an extra O atom in amorphous TiSi, in one cell, at the most stable site, with nearby atoms Ti 1.99, Ti 2.01, Ti 2.01, Ti 2.03 Å away by DFT-r2SCAN (remark: a most stable site has a host atom moved to another place, and a lower one may have been missed; a learned potential made the glass) => atoms-in-molecules (AIM) net charge on the O atom -1.33 e, estimated partial volume per O atom 5.5 Å^3, greatest distance moved by a host atom (one of the silicon atoms) 1.77 Å
hexagonal La2O3 in P-3m1, Al on La's site next to Zr on La's site, charge +1 by DFT-r2SCAN => net Bader charge of one oxygen atom located 0.9 Å from the centre of the defect -1.49 e, net Bader charge of one oxygen atom located 2.1 Å from the centre of the defect -1.52 e, average partial charge from Bader analysis of 2 oxygen atoms 2.6 Å away from the defect center -1.38 e, average partial charge from Bader analysis of 2 oxygen atoms 2.9 Å away from the defect center -1.52 e, average partial charge from Bader analysis of 2 oxygen atoms 3.0 Å away from the defect center -1.42 e, average partial charge from Bader analysis of 2 lanthanum atoms 3.1 Å away from the defect center 2.09 e
C-type Y2O3, vacancy–Al complex (V_Y–Al_Y), charge -3, on the Y site with 6 O at 2.28 Å and the Y site with 6 O at 2.25 to 2.33 Å, atom: O with 1 Al at 1.77 Å and 2 Y at 2.18 to 2.37 Å, 1.8 Å from the defect by DFT-r2SCAN => ground-state Bader charge of O -1.55 e, Bader charge difference Δq of O (defective minus pristine crystal) -0.08 e
α-quartz GeO2, P–Hf complex (P_Ge–Hf_Ge), net charge +1 e by DFT-r2SCAN => net Bader charge of one oxygen atom located 0.7 Å from the centre of the defect -1.46 e, net Bader charge of one oxygen atom located 2.1 Å from the centre of the defect -1.45 e, net Bader charge of one oxygen atom located 2.6 Å from the centre of the defect -1.25 e, net Bader charge of one oxygen atom located 2.7 Å from the centre of the defect -1.45 e, net Bader charge of one oxygen atom located 2.8 Å from the centre of the defect -1.26 e, net Bader charge of one oxygen atom located 2.9 Å from the center of the defect, for the lower-valued of 2 kinds of site there -1.45 e
α-cristobalite SiO2(101) surface with 4.9 single silanol groups per nm², surface O atom (bonded to H and Si, and to Cu of the adsorbate; 0.1 Å above the adsorbate-free surface's top heavy atom) beside the adsorbed product of the step O-Cu(hfac)* + HCOOH → O-Cu(O2CH)* + Hhfac (earlier: Cu(hfac)2 binds at O-H and loses hfac as Hhfac), surface concentration Γ = 0.61 nm⁻² by r2SCAN on r2SCAN+rVV10 geometries (remark: the product may have lower forms) => Bader charge on O in the ground state -1.48 e, Bader charge on core-ionised O, counting the hole's positive charge -0.89 e
corundum (Al2O3), La–Ga complex (La_Al–Ga_Al), charge 0, atom: O with 3 Al at 1.83 to 1.94 Å and 1 La at 2.49 Å, 2.5 Å from the defect by DFT-r2SCAN => ground-state Bader charge of O -1.63 e, Bader charge difference Δq of O (defective minus pristine crystal) 0.05 e
rutile (TiO2), Mg–Ga complex (Mg_Ti–Ga_Ti), charge -3, atom: O with 1 Ti at 1.79 Å, 1 Ga at 1.93 Å and 1 Mg at 2.02 Å, 1.9 Å from the defect by DFT-r2SCAN => ground-state Bader charge of O -1.21 e, Bader charge difference Δq of O (defective minus pristine crystal) -0.04 e
bare Co(0001), O atom (in CO; bonded to C) of reacted COS (split into CO (on Co) and S (on Co)), coverage 1.19 per nm² by r2SCAN on r2SCAN+rVV10 geometries (remark: other products may be lower) => Bader charge on O in the ground state -1.07 e, Bader charge on core-ionised O, counting the hole's positive charge -0.71 e, on-site spin magnetic moment μ_s of O (ground state, no core hole) -0.11 Bohr magnetons, spin magnetic moment localised on the oxygen site with the core-level vacancy present -0.04 Bohr magnetons, gain in QTAIM electron population of the adsorbate due to the core hole (exaggerates the charge transfer) 0.93
aminated monoclinic HfO2(001) (bridging NH2: 3.8 nm⁻², bridging OH: 3.8 nm⁻²), O atom (bonded to C, and to Hf of the surface; accepting an H bond from O) of intact adsorbed acetylacetone (enol), surface concentration Γ = 0.95 nm⁻² by r2SCAN on r2SCAN+rVV10 geometries (remark: the surface is metastable, as it has a lower form; at best metastable, as a reacted form is lower) => Bader charge on O in the ground state -1.24 e, Bader charge on core-ionised O, counting the hole's positive charge -0.75 e, gain in QTAIM electron population of the adsorbate due to the core hole (exaggerates the charge transfer) 0.13
bixbyite In2O3 in Ia-3, Mg on In's site next to Sn on In's site, charge 0, on the In site with 6 O at 2.13 to 2.23 Å and the In site with 6 O at 2.18 Å by DFT-r2SCAN => average partial charge from Bader analysis of 2 oxygen atoms 1.4 Å away from the defect center -1.33 e, net Bader charge of one oxygen atom located 2.6 Å from the centre of the defect -1.29 e, net Bader charge of one oxygen atom located 2.7 Å from the centre of the defect -1.34 e, average partial charge from Bader analysis of 2 oxygen atoms 2.8 Å away from the defect center -1.31 e, average partial charge from Bader analysis of 2 indium atoms 2.9 Å away from the defect center 1.92 e, net Bader charge of one oxygen atom located 3.1 Å from the centre of the defect -1.33 e
tetragonal SrTiO3, Ti-site Au (Au_Ti), charge +1, atom: O with 1 Au at 1.98 Å, 1 Ti at 2.01 Å and 4 Sr at 2.58 to 3.00 Å, 2.0 Å from the defect by DFT-r2SCAN => ground-state Bader charge of O -1.13 e, Bader charge difference Δq of O (defective minus pristine crystal) 0.18 e
tetragonal ZrSiO4 in No. 141, H–vacancy complex (H_i–V_Si), charge -3, atom: O with 1 H at 0.98 Å and 2 Zr at 2.05 to 2.18 Å, 1.0 Å from the defect by DFT-r2SCAN => ground-state Bader charge of O -1.33 e, Bader charge difference Δq of O (defective minus pristine crystal) 0.15 e
hexagonal VSi2 in No. 180, interstitial O (O_i) diffusion, highest-energy transition state of (001) in-plane migration, O with 1 Si and 2 V neighbors by DFT-r2SCAN => QTAIM atomic charge q(O) -1.53 e, volume of the O atom's Bader basin 9.0 Å^3
clean (111) surface of rhodium, O atom (bonded to C; one of 3 alike) of intact adsorbed Co(CO)3(NO), surface concentration Γ = 1.01 nm⁻² by r2SCAN on r2SCAN+rVV10 geometries (remark: at best metastable, as a reacted form is lower) => Bader charge on O in the ground state -1.13 e, Bader charge on core-ionised O, counting the hole's positive charge -0.74 e, gain in QTAIM electron population of the adsorbate due to the core hole (exaggerates the charge transfer) 0.91
monoclinic ZrO2 in No. 14, H–Ta complex (H_i–Ta_Zr), net charge 0 e by DFT-r2SCAN => net Bader charge of one oxygen atom located 1.9 Å from the center of the defect, for the lower-valued of 2 kinds of site there -1.32 e, Bader charge on a single O atom at 1.9 Å from the defect centre, the higher of 2 distinct values there -1.26 e, net Bader charge of one oxygen atom located 2.0 Å from the centre of the defect -1.26 e, net Bader charge of one oxygen atom located 2.1 Å from the centre of the defect -1.33 e, net Bader charge of one zirconium atom located 2.7 Å from the centre of the defect 2.65 e, net Bader charge of one oxygen atom located 2.8 Å from the centre of the defect -1.28 e
hydroxylated w-ZnO(10-10), 3.0 OH_t + 3.0 OH_b + 3.0 H2O per nm², surface O atom (bonded to H and Zn, and to Al of the adsorbate; donating an H bond to O; 0.1 Å above the adsorbate-free surface's top heavy atom) beside the adsorbed product of the step O-H* + AlCl3 → O-AlCl2* + HCl, surface concentration Γ = 0.75 nm⁻² by r2SCAN on r2SCAN+rVV10 geometries (remark: the product may have lower forms) => Bader charge on O in the ground state -1.47 e, Bader charge on core-ionised O, counting the hole's positive charge -0.88 e